Simulation summary

compound; space group; functional; wavenumber of the lowest-lying optical phonon at the Brillouin zone centre (negative if imaginary) [cm⁻¹]
CdVO3; #65; LDA; -186.6